When CaMg2N2(0001) [P-3m1] with a ZnTe(110) [F-43m] overlayer is calculated with r2SCAN+rVV10, the work of separation is 0.559 J/m², the shortest distance across is 1.94 Å and the interface dipole is 1.30 eV. When ZrN(100) [Fm-3m] with a WC(10-10) [P-6m2] overlayer is calculated with r2SCAN+rVV10, the work of separation is 3.09 J/m², the shortest distance across is 2.26 Å and the contact potential is 3.24 eV. When Fm-3m SrS(100) on Fm-3m PbS(100), fit 2 is calculated with r2SCAN+rVV10, the work of separation is 0.439 J/m², the shortest distance across is 3.01 Å and the interface dipole is -0.579 eV. When CaSnF6(11-20) [R-3] with an Au(111) [Fm-3m] overlayer, fit 2 is calculated with r2SCAN+rVV10 (remark: this method failed a lab check: work of separation), the work of separation is 0.390 J/m². We ran r2SCAN+rVV10 on InGaAs2(100) [P-4m2] [zincblende (110)] with a SrHfO3(001) [Pnma] overlayer, fit 3 and found that its work of separation is 1.33 J/m², its shortest distance across is 1.94 Å and its interface dipole is -1.84 eV. We ran r2SCAN+rVV10 on SrTiO3(100) [Pm-3m] with a ZrO2(001) [P42/nmc] overlayer and found that its work of separation is 1.41 J/m², its shortest distance across is 1.93 Å and its interface dipole is 0.771 eV. We ran r2SCAN+rVV10 on PtSi(100) [Pnma] with a Hf(10-11) [P63/mmc] overlayer, fit 3 and found that its work of separation is 4.14 J/m², its shortest distance across is 2.48 Å and its contact potential is -1.12 eV. When Pnma SnS(100) on P3121 Te(10-10) is calculated with r2SCAN+rVV10, the work of separation is 0.325 J/m², the shortest distance across is 3.41 Å and the interface dipole is -0.0794 eV. We ran r2SCAN+rVV10 on Mg2Sn(111) [Fm-3m] with a CaS(100) [Fm-3m] overlayer and found that its work of separation is 0.775 J/m², its shortest distance across is 2.55 Å and its interface dipole is -0.890 eV. We ran r2SCAN+rVV10 on YNi2(100) [Fd-3m] with a TiSi(210) [Pnma] overlayer and found that its work of separation is 3.13 J/m², its shortest distance across is 2.29 Å and its contact potential is 0.483 eV. We ran r2SCAN+rVV10 on CdS(10-10) [P63mc] with a NiGe(011) [Pnma] overlayer (remark: this method failed a lab check: work of separation) and found that its work of separation is 0.817 J/m². When BN(0001) [P63/mmc] with a MoS2(0001) [P63/mmc] overlayer is calculated with r2SCAN+rVV10, the work of separation is 0.341 J/m², the shortest distance across is 3.38 Å and the interface dipole is 0.241 eV. We ran r2SCAN+rVV10 on Ba2ZnN2(001) [I4/mmm] with a CaSe(100) [Fm-3m] overlayer and found that its work of separation is 1.04 J/m², its shortest distance across is 2.63 Å and its interface dipole is 2.85 eV. When P-3c1 Mg4Nb2O9(0001) on P4/nmm BiOF(001) is calculated with r2SCAN+rVV10, the work of separation is 0.767 J/m², the shortest distance across is 1.91 Å and the interface dipole is 0.343 eV. We ran r2SCAN+rVV10 on SnSe(100) [Pnma] with an InAs(110) [F-43m] overlayer and found that its work of separation is 0.344 J/m², its shortest distance across is 2.71 Å and its interface dipole is 0.673 eV. We ran r2SCAN+rVV10 on IrP3(110) [Im-3] with a HgCdTe2(100) [P-4m2] [zincblende (110)] overlayer and found that its work of separation is 1.02 J/m² and its shortest distance across is 2.50 Å. We ran r2SCAN+rVV10 on Pt2Si(112) [I4/mmm] with a CoSi2(111) [Fm-3m] overlayer and found that its work of separation is 2.88 J/m², its shortest distance across is 2.30 Å and its contact potential is -0.156 eV. We ran r2SCAN+rVV10 on CrN(100) [Fm-3m] with a WSi2(101) [I4/mmm] overlayer (remark: this method failed a lab check: work of separation) and found that its work of separation is 2.17 J/m². When AlGaN2(100) [Pmc21] [wurtzite (11-20)] with a TaO2(100) [P42/mnm] overlayer is calculated with r2SCAN+rVV10 (remark: this method failed a lab check: work of separation), the work of separation is 3.03 J/m². When P42/mnm MgF2(110) on I41/amd HfSiO4(100) is calculated with r2SCAN+rVV10, the work of separation is 0.749 J/m², the shortest distance across is 2.12 Å and the interface dipole is 0.771 eV. We ran r2SCAN+rVV10 on Si(111) [Fd-3m] with a TaO2(101) [P42/mnm] overlayer (remark: this method failed a lab check: work of separation) and found that its work of separation is 2.16 J/m². When V(110) on TiN(110) (rock salt structure) is calculated with r2SCAN+rVV10, the work of separation is 4.47 J/m², the work of adhesion (at most twice the metal's surface energy) is 4.47 J/m², the contact angle is 58.1 degrees and the spacing is 1.40 Å. When ThO2(110) [Fm-3m] with a BaMoO3(110) [Pm-3m] overlayer is calculated with r2SCAN+rVV10 (remark: this method failed a lab check: work of separation), the work of separation is 1.44 J/m². When Ca4Sb2O(001) [I4/mmm] with a Li3Sb(110) [Fm-3m] overlayer, fit 2 is calculated with r2SCAN+rVV10, the work of separation is 0.563 J/m², the shortest distance across is 2.68 Å and the interface dipole is 0.711 eV. We ran r2SCAN+rVV10 on Fm-3m Ca(111) on P-3m1 Sb2Te(0001) and found that its work of separation is 3.97 J/m², its shortest distance across is 2.96 Å and its contact potential is -1.16 eV. When SiS2(010) [Ibam] with a RbF(100) [Fm-3m] overlayer is calculated with r2SCAN+rVV10, the work of separation is 0.163 J/m², the shortest distance across is 3.55 Å and the interface dipole is -0.394 eV. When BaO(100) [Fm-3m] with an Ag(100) [Fm-3m] overlayer is calculated with r2SCAN+rVV10 (remark: this method failed a lab check: work of separation), the work of separation is 0.602 J/m². When Sc2Se3(001) [Fddd] with a MgI2(01-11) [P-3m1] overlayer is calculated with r2SCAN+rVV10, the work of separation is 0.336 J/m², the shortest distance across is 2.58 Å and the interface dipole is -0.374 eV. When Ta2C(0001) [P-3m1] with a ScS(100) [Fm-3m] overlayer is calculated with r2SCAN+rVV10, the work of separation is 2.53 J/m², the shortest distance across is 2.58 Å and the contact potential is -2.31 eV. When Fm-3m RbF(100) on I4/mmm Sr2TiO4(001), fit 2 is calculated with r2SCAN+rVV10, the work of separation is 0.313 J/m², the shortest distance across is 2.64 Å and the interface dipole is -0.917 eV. We ran r2SCAN+rVV10 on SrSe(100) [Fm-3m] with an OsAl2(001) [I4/mmm] overlayer and found that its work of separation is 0.801 J/m², its shortest distance across is 2.77 Å and its interface dipole is 1.33 eV. We ran r2SCAN+rVV10 on CdSe(10-10) [P63mc] with a Xe(100) [Fm-3m] overlayer, fit 3 and found that its work of separation is 0.159 J/m², its shortest distance across is 3.63 Å and its interface dipole is -0.263 eV.